Computed values

When Cu on Si's site in 4H-SiC (P63mc) (4H polytype, hexagonal (h) Si site, neutral, 3 unpaired electrons, 1e20 defects/cm³, averaged over directions) is calculated with HSE06 (partly with r2SCAN force constants) + T-matrix and Boltzmann transport (remark: the same calculation in r2SCAN missed its lab check; leaves out scattering by the defect's spin or reorientation; from a small supercell, whose images affect the defect strongly), the lattice thermal conductivity at room temperature with defect scattering from the mass difference only is 271 W/(m K) and the phonon thermal conductivity at room temperature with defect-induced force-constant changes but no mass difference is 283 W/(m K).
We ran r2SCAN + T-matrix and Boltzmann transport on Sn_Ga in zinc-blende gallium monoarsenide (charge +1, no free-carrier scattering, 1e20 defects/cm³) (remark: this method missed its lab check on dopants that give free carriers) and found that its lattice thermal conductivity at room temperature with defect scattering from the mass difference only is 35.6 W/(m K).
We ran HSE06 (partly with r2SCAN force constants) + T-matrix and Boltzmann transport on Mo_Sn in rutile tin(IV) oxide (P42/mnm, tetragonal) (charge +2, no free-carrier scattering, averaged over directions) (remark: the same calculation in r2SCAN missed its lab check on dopants that give free carriers; the defect's scattering is probably a little low; the change in the bonds probably reaches beyond the atoms calculated) and found that its kL (300 K, defect conc. 1e17 cm⁻³) is 47.7 W/(m K), its lattice thermal conductivity at room temperature for a defect concentration of 1 × 10¹⁸ cm⁻³ is 47.4 W/(m K), its lattice thermal conductivity at room temperature for a defect concentration of 1 × 10¹⁹ cm⁻³ is 45.0 W/(m K), its phononic thermal conductivity at room temperature with 1 × 10²⁰ defects per cubic centimeter is 33.1 W/(m K) and its kL (300 K, defect conc. 1e21 cm⁻³) is 14.7 W/(m K).
When N_i in zinc-blende GeSi (ordered model, charge -1, no free-carrier scattering, 1e20 defects/cm³) is calculated with PBEsol (partly with r2SCAN force constants) + T-matrix and Boltzmann transport (remark: the same calculation in r2SCAN missed its lab check on dopants that give free carriers; from a small supercell, whose images affect the defect strongly; the real, disordered material conducts heat much less well), the κph at room temperature for a 20 nm phonon-boundary scattering length is 6.95 W/(m K), the κph at room temperature for a 100 nm phonon-boundary scattering length is 13.3 W/(m K) and the κph at room temperature for a 1000 nm phonon-boundary scattering length is 21.7 W/(m K).
When Au_In in IGZO (R3m, rhombohedral) (ordered model, charge +2, no free-carrier scattering, 1e20 defects/cm³, averaged over directions) is calculated with PBEsol (partly with r2SCAN force constants) + T-matrix and Boltzmann transport (remark: the same calculation in r2SCAN missed its lab check on dopants that give free carriers; the defect's scattering is probably a little low; the change in the bonds probably reaches beyond the atoms calculated; the real, disordered material conducts heat much less well), the κph at room temperature for a 20 nm phonon-boundary scattering length is 4.78 W/(m K), the κph at room temperature for a 100 nm phonon-boundary scattering length is 8.10 W/(m K) and the κph at room temperature for a 1000 nm phonon-boundary scattering length is 13.6 W/(m K).
We ran HSE06 (partly with r2SCAN force constants) + T-matrix and Boltzmann transport on Cl_N in wurtzite aluminium nitride (neutral, Cl relaxed off the site, 1e20 defects/cm³, averaged over directions) (remark: the same calculation in r2SCAN missed its lab check; the change in the bonds probably reaches beyond the atoms calculated) and found that its lattice thermal conductivity at room temperature with defect scattering from the mass difference only is 269 W/(m K) and its phonon thermal conductivity at room temperature with defect-induced force-constant changes but no mass difference is 95.5 W/(m K).
When As on Al's site in zinc-blende AlP (F-43m) (charge +2, no free-carrier scattering, 1e20 defects/cm³) is calculated with PBEsol (partly with r2SCAN force constants) + T-matrix and Boltzmann transport (remark: the same calculation in r2SCAN missed its lab check on dopants that give free carriers), the lattice thermal conductivity at room temperature with defect scattering from the mass difference only is 51.1 W/(m K).
When Se_As in zinc-blende aluminium arsenide (F-43m, cubic) (charge +1, no free-carrier scattering, 1e20 defects/cm³) is calculated with PBEsol (partly with r2SCAN force constants) + T-matrix and Boltzmann transport (remark: the same calculation in r2SCAN missed its lab check on dopants that give free carriers; the defect's scattering is probably a little low; the change in the bonds probably reaches beyond the atoms calculated), the κph at room temperature for a 20 nm phonon-boundary scattering length is 7.70 W/(m K), the κph at room temperature for a 100 nm phonon-boundary scattering length is 19.9 W/(m K) and the κph at room temperature for a 1000 nm phonon-boundary scattering length is 43.5 W/(m K).
When Sc_C in diamond (carbon) (charge -1, no free-carrier scattering) is calculated with HSE06 (partly with r2SCAN force constants) + T-matrix and Boltzmann transport (remark: the same calculation in r2SCAN missed its lab check on dopants that give free carriers; may not be converged in the phonon mesh; rough, as it's largely extrapolated to long waves; from a small supercell, whose images affect the defect strongly), the kL (300 K, defect conc. 1e21 cm⁻³) is 120 W/(m K).
When P_B in cubic boron monoarsenide (neutral, 1e20 defects/cm³) is calculated with PBEsol (partly with r2SCAN force constants) + T-matrix and Boltzmann transport (remark: the same calculation in r2SCAN missed its lab check; rough, as its electronic state depends on the k-points; the force constants are rough), the κph at room temperature for a 20 nm phonon-boundary scattering length is 16.9 W/(m K), the κph at room temperature for a 100 nm phonon-boundary scattering length is 39.2 W/(m K) and the κph at room temperature for a 1000 nm phonon-boundary scattering length is 63.0 W/(m K).
We ran PBEsol (partly with r2SCAN force constants) + T-matrix and Boltzmann transport on C on O's site in wurtzite ZnO (P63mc) (neutral, 2 unpaired electrons, averaged over directions) (remark: the same calculation in r2SCAN missed its lab check; leaves out scattering by the defect's spin or reorientation; the change in the bonds probably reaches beyond the atoms calculated; from a small supercell, whose images affect the defect strongly) and found that its kL (300 K, defect conc. 1e17 cm⁻³) is 46.4 W/(m K), its lattice thermal conductivity at room temperature for a defect concentration of 1 × 10¹⁸ cm⁻³ is 46.2 W/(m K), its lattice thermal conductivity at room temperature for a defect concentration of 1 × 10¹⁹ cm⁻³ is 45.1 W/(m K), its phononic thermal conductivity at room temperature with 1 × 10²⁰ defects per cubic centimeter is 37.0 W/(m K) and its kL (300 K, defect conc. 1e21 cm⁻³) is 17.8 W/(m K).
When Hf_Al in corundum (aluminum(III) oxide) (neutral, 1 unpaired electron, 1e20 defects/cm³, averaged over directions) is calculated with HSE06 (partly with r2SCAN force constants) + T-matrix and Boltzmann transport (remark: the same calculation in r2SCAN missed its lab check; leaves out scattering by the defect's spin or reorientation; may not be converged in the phonon mesh; the force constants are rough), the lattice thermal conductivity at room temperature with defect scattering from the mass difference only is 26.7 W/(m K) and the phonon thermal conductivity at room temperature with defect-induced force-constant changes but no mass difference is 30.2 W/(m K).
When interstitial Cl in diamond cubic Si (Fd-3m) (charge +1, no free-carrier scattering) is calculated with PBEsol (partly with r2SCAN force constants) + T-matrix and Boltzmann transport (remark: the same calculation in r2SCAN missed its lab check on dopants that give free carriers; from a small supercell, whose images affect the defect strongly; rough, as an atom is too loosely held to be harmonic), the kL (300 K, defect conc. 1e17 cm⁻³) is 131 W/(m K), the lattice thermal conductivity at room temperature for a defect concentration of 1 × 10¹⁸ cm⁻³ is 128 W/(m K), the lattice thermal conductivity at room temperature for a defect concentration of 1 × 10¹⁹ cm⁻³ is 117 W/(m K), the phononic thermal conductivity at room temperature with 1 × 10²⁰ defects per cubic centimeter is 77.8 W/(m K) and the kL (300 K, defect conc. 1e21 cm⁻³) is 35.2 W/(m K).
When Gd_Ga in hexagonal gallium mononitride (neutral, averaged over directions) is calculated with r2SCAN + T-matrix and Boltzmann transport (remark: this method missed its lab check), the kL (300 K, defect conc. 1e17 cm⁻³) is 239 W/(m K), the lattice thermal conductivity at room temperature for a defect concentration of 1 × 10¹⁸ cm⁻³ is 230 W/(m K), the lattice thermal conductivity at room temperature for a defect concentration of 1 × 10¹⁹ cm⁻³ is 187 W/(m K), the phononic thermal conductivity at room temperature with 1 × 10²⁰ defects per cubic centimeter is 96.7 W/(m K) and the kL (300 K, defect conc. 1e21 cm⁻³) is 30.6 W/(m K).
When As on B's site in BN (F-43m) (charge +1, 1 unpaired electron, no free-carrier scattering, 1e20 defects/cm³) is calculated with HSE06 (partly with r2SCAN force constants) + T-matrix and Boltzmann transport (remark: the same calculation in r2SCAN missed its lab check on dopants that give free carriers; the defect's scattering is probably a little low; leaves out scattering by the defect's spin or reorientation; from a small supercell, whose images affect the defect strongly), the phonon thermal conductivity at room temperature with defect-induced force-constant changes but no mass difference is 514 W/(m K).
We ran r2SCAN + T-matrix and Boltzmann transport on C_O in monoclinic hafnium(IV) oxide (threefold O site, charge +4, C relaxed off the site, like an interstitial beside a vacancy, no free-carrier scattering, averaged over directions) (remark: this method missed its lab check on dopants that give free carriers; the defect's scattering is probably a little low; the host's anharmonic force constants fit less well than usual) and found that its kL (300 K, defect conc. 1e17 cm⁻³) is 13.0 W/(m K), its lattice thermal conductivity at room temperature for a defect concentration of 1 × 10¹⁸ cm⁻³ is 13.0 W/(m K), its lattice thermal conductivity at room temperature for a defect concentration of 1 × 10¹⁹ cm⁻³ is 12.3 W/(m K), its phononic thermal conductivity at room temperature with 1 × 10²⁰ defects per cubic centimeter is 9.02 W/(m K) and its kL (300 K, defect conc. 1e21 cm⁻³) is 4.15 W/(m K).
We ran HSE06 (partly with r2SCAN force constants) + T-matrix and Boltzmann transport on Li_Ga in monoclinic gallium sesquioxide (tetrahedral Ga site, charge -2, no free-carrier scattering, 1e20 defects/cm³, averaged over directions) (remark: the same calculation in r2SCAN missed its lab check on dopants that give free carriers; the change in the bonds probably reaches beyond the atoms calculated) and found that its lattice thermal conductivity at room temperature with defect scattering from the mass difference only is 15.6 W/(m K).
We ran PBEsol (partly with r2SCAN force constants) + T-matrix and Boltzmann transport on As_Mg in magnesium monoxide (Fm-3m, cubic) (charge +1, no free-carrier scattering) (remark: the same calculation in r2SCAN missed its lab check on dopants that give free carriers; the defect's scattering is probably a little low) and found that its kL (300 K, defect conc. 1e17 cm⁻³) is 54.2 W/(m K), its lattice thermal conductivity at room temperature for a defect concentration of 1 × 10¹⁸ cm⁻³ is 54.0 W/(m K), its lattice thermal conductivity at room temperature for a defect concentration of 1 × 10¹⁹ cm⁻³ is 52.5 W/(m K), its phononic thermal conductivity at room temperature with 1 × 10²⁰ defects per cubic centimeter is 42.7 W/(m K) and its kL (300 K, defect conc. 1e21 cm⁻³) is 21.7 W/(m K).
When Gd_In in ZB indium monophosphide (neutral, 1e20 defects/cm³) is calculated with PBEsol (partly with r2SCAN force constants) + T-matrix and Boltzmann transport (remark: the same calculation in r2SCAN missed its lab check), the lattice thermal conductivity at room temperature with defect scattering from the mass difference only is 35.9 W/(m K) and the phonon thermal conductivity at room temperature with defect-induced force-constant changes but no mass difference is 20.6 W/(m K).
When Ge_Sb in B3 aluminium antimonide (charge -1, no free-carrier scattering) is calculated with r2SCAN + T-matrix and Boltzmann transport (remark: this method missed its lab check on dopants that give free carriers; the defect's scattering is probably a little low), the kL (300 K, defect conc. 1e17 cm⁻³) is 62.8 W/(m K), the lattice thermal conductivity at room temperature for a defect concentration of 1 × 10¹⁸ cm⁻³ is 62.3 W/(m K), the lattice thermal conductivity at room temperature for a defect concentration of 1 × 10¹⁹ cm⁻³ is 58.1 W/(m K), the phononic thermal conductivity at room temperature with 1 × 10²⁰ defects per cubic centimeter is 41.7 W/(m K) and the kL (300 K, defect conc. 1e21 cm⁻³) is 19.4 W/(m K).
When H_N in beta-trisilicon tetranitride (P63/m, hexagonal) (2c (on the threefold axis) N site, charge +2, no free-carrier scattering, 1e20 defects/cm³, averaged over directions) is calculated with PBEsol (partly with r2SCAN force constants) + T-matrix and Boltzmann transport (remark: the same calculation in r2SCAN missed its lab check on dopants that give free carriers; this method makes the pure crystal's conductivity far too high; rough, as a distortion around the defect is nearly unstable), the lattice thermal conductivity at room temperature with defect scattering from the mass difference only is 153 W/(m K).
When Pt_In in c-diindium trioxide (S6-symmetric In site, charge +1, no free-carrier scattering) is calculated with HSE06 (partly with r2SCAN force constants) + T-matrix and Boltzmann transport (remark: the same calculation in r2SCAN missed its lab check on dopants that give free carriers; the defect's scattering is probably a little low), the kL (300 K, defect conc. 1e17 cm⁻³) is 12.8 W/(m K), the lattice thermal conductivity at room temperature for a defect concentration of 1 × 10¹⁸ cm⁻³ is 12.7 W/(m K), the lattice thermal conductivity at room temperature for a defect concentration of 1 × 10¹⁹ cm⁻³ is 12.7 W/(m K), the phononic thermal conductivity at room temperature with 1 × 10²⁰ defects per cubic centimeter is 12.1 W/(m K) and the kL (300 K, defect conc. 1e21 cm⁻³) is 8.93 W/(m K).